Calculated properties

Task: estimate the PBE0-D3(BJ)//ωB97X-D3(BJ) result for the gas-phase ion-pair formation e⁻ + iPrCpH → C7H9⁺ (SMILES C[CH]C1=CC=CC1) + CH3⁻ + e⁻ (parent molecule: 1-isopropylcyclopentadiene) (remark: not checked against measurements).
Answer: minimum energy thermochemically required for the reaction at 0 K 9.35 eV

Q: What does r2SCAN+rVV10 give for one Bi atom on free-standing graphene with a six-atom hole (one ring) whose 6 rim atoms are replaced by O (where it lands, in a periodic sheet of 66 atoms)?
A: The vacuum level on the atom's side minus Fermi level is 4.20 eV.

Task: estimate the DFT (r2SCAN) result for 3C-SiC (space group F-43m) with 1.56% of the C atoms replaced by N (7.6×10²⁰ cm⁻³) (neutral dopants in a periodic supercell, undoped r2SCAN lattice parameters) (remark: not checked against measurements).
Answer: Δ(EF − E_CBM) on switching on spin-orbit coupling for the pristine host in the rigid-band approximation (RBA) at the same n-type carrier density 0.000 eV

Task: estimate the DFT (r2SCAN) result for an O_i center in GaAs (charge state 0) (remark: such values missed their lab check; one k-point can split like atoms by about 0.3 eV).
Answer: initial-state shift in As 3d core-electron binding energy (ΔCEBE) from its perfect-crystal value, for a single atom 4.3 Å from the defect center 0.04 eV and initial-state shift in As 3d core-electron binding energy (ΔCEBE) from its perfect-crystal value, for a single atom 5.0 Å from the defect center -0.06 eV

Task: estimate the PBEsol at r2SCAN's lattice result for a nearest-neighbor Mg_Si–As_Si pair in 4H-SiC in #186 (4H polytype, charge +1, Cs symmetry, local vibrational mode: the 2nd highest of 4, mostly of atoms other than the defect's Mg, in a phonon gap) (remark: its lab check passed, but had no case like this).
Answer: mode frequency (harmonic) 662 cm⁻¹

Task: estimate the DFT-PBEsol result for an O_i center in ZrSi2 in #63 (remark: not checked against measurements).
Answer: formation energy above that of the most favorable O site, at the Zr-rich extreme where the formation energy of a native defect falls to zero 1.10 eV, formation energy above that of the most favorable O site, at the Si-rich extreme where the formation energy of a native defect falls to zero 0.59 eV and relative formation energy of O (most stable site = 0) at chemical potentials midway between the two limits 0.18 eV

Task: estimate the HSE06 on r2SCAN geometries result for an O atom (bonded to 4 Zn; 2.75 Å from the defect) at interstitial H (charge +1; as a hydroxyl; nearest metals Zn at 2.5 Å, Zn at 2.6 Å, In at 2.6 Å, In at 2.6 Å and In at 2.8 Å) in amorphous In-Ga-Zn-O (In:Ga:Zn = 5:1:6) (remark: such values missed their lab check; a learned potential made the glass).
Answer: C_Q (e²qQ/h) of ¹⁷O -2.81 MHz

Task: estimate the DFT (r2SCAN) result for the Σ11 (332)[1-10] symmetric tilt grain boundary in diamond-cubic Si (remark: not checked against measurements; may depend on the cell's size).
Answer: specific grain boundary energy 0.437 J/m² and excess volume per unit area 0.03 Å

Task: estimate the DD-PBE0 on HSE06 geometries result for a nearest-neighbor H_i–F_i pair in monoclinic HfO2 in #14 (charge +1, spin 1/2, about C1 symmetry, nucleus: O with 1 F at 2.12 Å, 3 Hf at 2.17 to 2.22 Å and 1 O at 2.23 Å, with the most spin).
Answer: a_iso(¹⁷O) -62.4 MHz, anisotropic part b of the ¹⁷O hyperfine interaction (A∥ = a_iso + 2b) -113 MHz, quadrupolar coupling constant χ of oxygen-17 -11.2 MHz and spin-up minus spin-down electron count in the atom's Voronoi cell 0.703 electrons

Task: estimate the DFT-PBEsol result for the fcc Cu(001) / 7 F atoms per nm² / fcc Cu(001) junction (listed from the bottom up, close-packed rows parallel) (remark: the same calculation in r2SCAN missed its lab check; an idealized interface).
Answer: smallest work of separation among the possible fracture planes 1.75 J/m²

Q: What does DFT (r2SCAN) give for a single N-for-O substitution in an amorphous InGaZnO4 model obtained by cooling at 270 K ps⁻¹ (Fermi level at the conduction band edge, reference states ½N2 and ½O2, oxygen site with original nearest neighbors Zn (1.93 Å) and In (2.06, 2.13 Å)) (remark: a learned potential made the glass; not checked against measurements, and a related check on crystals missed; one site in one model)?
A: The formation energy in charge state -1 is 4.90 eV.

Task: estimate the ωB97M-V//ωB97X-D3(BJ) result for gaseous ScH(vinyl)2 (name: hydridodivinylscandium).
Answer: Sc 3d weight in the excess-electron MO of the rearranged anion 64 %, Sc 4s weight in the excess-electron MO of the rearranged anion 22 %, added-electron MO fraction not in occupied free-atom subshells, rearranged anion 14 % and excess-electron orbital RMS radius, rearranged anion 1.8 Å

Task: estimate the DFT-PBEsol result for S at the bcc Mo Σ5 (310)[001] symmetric tilt GB (area per solute atom of 0.78 nm²) (remark: the same calculation in r2SCAN missed its lab check).
Answer: segregation energy at the most stable site, relative to a substitutional site in bulk Mo (negative = favorable segregation) -2.05 eV

Q: What does DFT (r2SCAN) give for an In atom (neighbours O at 2.10, 2.16, 2.17, 2.20, 2.25 and 2.39 Å; nearest metal In at 3.01 Å; 2.65 Å from the defect) at interstitial H (charge 0; as H on metal; nearest metals Zn at 1.7 Å, In at 2.2 Å, Zn at 2.3 Å, In at 2.6 Å and Zn at 2.9 Å) in indium zinc oxide (amorphous, 1 In per 1 Zn) (remark: a learned potential made the glass; the structure isn't a minimum in HSE06; this method's Ga and In couplings were 30 to 70% too small in two measured radicals; the isotropic part lacks core polarization; this form is never the stable one in HSE06)?
A: The a_iso(¹¹⁵In) is -74.6 MHz, the principal hyperfine parameter Aii of ¹¹⁵In (smallest in magnitude) is -72.7 MHz, the middle eigenvalue of the In-115 hyperfine matrix (ordered by magnitude) is -74.2 MHz and the principal value of A(¹¹⁵In) with the largest magnitude is -76.9 MHz.

Q: What does transition-state theory on rev-vdW-DF2//r2SCAN+rVV10 give for MoCl5 adsorbed on a full inhibitor layer of methanesulfonic acid (bound by MeSO3H → CH3SO3* + ½ H2; 6.1 per nm²) on clean W(110) (1.48 nm² periodic slab, gas held at 10 Pa) (remark: not checked against measurements; each molecule is taken to wait as the bound ion; the adsorbed precursor is ionized, so this holds only at about one per cell; with estimated vibrations)?
A: The log10 θeq of the intact molecule at 400 °C, neglecting reactions is -1.5.

Q: What does ωB97M-V//ωB97X-D3(BJ) give for the gas-phase ion-pair formation e⁻ + Mo(NtBu)F → MoF⁻ + NtBu⁺ (rearranged) + e⁻ (remark: not checked against measurements; a ground state's spin is unsure)?
A: The minimum energy thermochemically required for the reaction at 0 K is 9.79 eV.